compound, space group, case, functional, remark, result
the aqueous equilibrium [WO4]²⁻ + C3H4O4 ⇌ [WO2(C3H2O4)(OH)2]²⁻, -, "ligand, in any protonation state: malonate", r2SCAN-D4/SMD//B3LYP-D4 with no outer waters, "not checked against measurements, and ωB97M-V/SMD's mean absolute error on binding constants is 8.1 log units", log10 of the equilibrium constant at 25 °C 9.2
the gas-phase ion-pair formation e⁻ + Ni(C2H4)(CO)3 → Ni(C2H4)(CO)2⁻ + CO⁺ + e⁻, -, -, r2SCAN-D4//ωB97X-D3(BJ), not checked against measurements, thermochemical threshold energy at 0 K 14.22 eV
"one Pb atom on a free-standing h-BN sheet, one layer thick, with a 21.8° grain boundary built from 5-7 dislocation cores with B-B bonds", -, -, r2SCAN+rVV10, not checked against measurements; assumes that the spin changes freely, barrier to pass through the sheet from where it lands (from above) 7.37 eV; barrier to pass through the sheet from where it lands (from below) 7.36 eV
interstitial H in amorphous In-Ga-Zn oxide (In:Ga:Zn = 1:3:6), -, mean over O sites bonded to 1 Ga + 3 Zn, DFT-r2SCAN, a learned potential made the glass; not checked against measurements, energy relative to the average O site (charge +1) 0.06 eV
InGaZnO4 (indium gallium zinc oxide), P2/m, "complex of a tin-on-indium substitution and a zinc antisite on the gallium site (Sn_In–Zn_Ga), Ga and Zn ordered in rows, charge +1, spin 1/2, on the In site with 6 O at a mean 2.19 Å, about Cs symmetry, nucleus: O with 3 Zn at 1.97 to 1.98 Å and 1 Ga at 2.00 Å, 2.61 Å from the atom with the most spin", PBEsol on HSE06 geometries, not a gapped ground state in this method, isotropic ¹⁷O hyperfine coupling a -4.37 MHz; axial ¹⁷O hyperfine coupling b (A∥ = a + 2b) -13.3 MHz; quadrupole coupling eQVzz/h of ¹⁷O -1.83 MHz; net spin on the atom (in its Voronoi cell) 0.081 electrons
"hydroxylated monoclinic HfO2(-111), with 2.3 terminal OH and 2.3 bridging OH per nm², after adsorbing 3.1 HF per nm²", -, "reaction HF(g) → HF(surface, split or whole), 1.31 nm² cell", RPBE//r2SCAN+rVV10, not checked against measurements, mean reaction energy (from zero up to this coverage) -1.19 eV; mean reaction energy (from 1.5 per nm² up to this coverage) -1.09 eV
"isolated Ti atom on defective free-standing ML 1T-PtSe2 (one V_Se, upper Se sublayer)", -, "at the site where it settles coming from above, 47 atoms per repeat unit of the sheet", HSE06+rVV10 on r2SCAN+rVV10 geometries, -, highest filled level relative to the vacuum (on the atom's side) -5.81 eV; lowest empty level relative to the vacuum (on the atom's side) -4.03 eV
protonolysis reaction SiHCl3(g) + HCOOH(g) → SiHCl2OCHO(g) + HCl(g), -, -, ωB97M-V//ωB97X-D3(BJ), -, reaction enthalpy at 298 K 2.3 kJ/mol; Gibbs energy of reaction at 100 °C and 1 bar 6.1 kJ/mol; Gibbs energy of reaction at 200 °C and 1 bar 7.2 kJ/mol; Gibbs energy of reaction at 300 °C and 1 bar 8.3 kJ/mol; Gibbs energy of reaction at 400 °C and 1 bar 9.3 kJ/mol
"trimethylsilylated α-cristobalite SiO2(101) (2.4 OSiMe3/nm², 2.4 OH/nm²)", -, "Cl atom (bonded to C of the surface; accepting an H bond from O) of reacted Cl2 (split into CH3Cl (with CH3 from the slab, with no bond to the surface) and Cl (on Si)), surface coverage 0.61 nm⁻²", r2SCAN ΔSCF on r2SCAN+rVV10 geometries, not checked against measurements; one of several forms of this termination; other products may be lower, core-level Cl 2p3/2 binding-energy shift (relative to Cl bonded to Cl in gaseous Cl2) -2.81 eV; initial-state part of the Cl 2p3/2 shift (relative to Cl bonded to Cl in gaseous Cl2) -1.70 eV; final-state (screening) part of the Cl 2p3/2 shift (relative to Cl bonded to Cl in gaseous Cl2) -1.11 eV
zb-Al0.83Sc0.17N:La with La on 12.5% of cation sites, -, "no applied stress, one SQS realization with cell contents Al34Sc8La6N48", HSE06 on r2SCAN+rVV10 geometries, this method missed its lab check, computed band gap (counting any defect levels) 3.38 eV
a-Ta2O5 with OH coverage of 4.7 nm⁻², -, "N atom (in C6H18N3Ti; bonded to 2 C and Ti; accepting an H bond from O; one of 3 alike) of the adsorbed product of the step O-H* + Ti(NMe2)4 → O-Ti(NMe2)3* + HNMe2, surface coverage 0.79 nm⁻²", r2SCAN ΔSCF on r2SCAN+rVV10 geometries, "its lab check passed, but had no case like this; one small patch, and a learned potential made the glass; the surface is metastable, as it has a lower form; the product may have lower forms", "core-level N 1s binding energy (from the vacuum level of the adsorbate-free surface, calibrated to one measured line) 402.30 eV"
β-trisilicon tetranitride, -, "silicon vacancy (V_Si), total spin moment of 2 μB in the 0 charge state and 1 μB in the -1 charge state", HISS + one-dimensional multiphonon theory with HSE06 coupling, "near or past the s-wave limit, so it only shows fast capture; such values missed their lab check badly, and real capture can be far faster", direct multiphonon capture cross-section at 300 K (hole capture at charge -1) 2.7e-14 cm²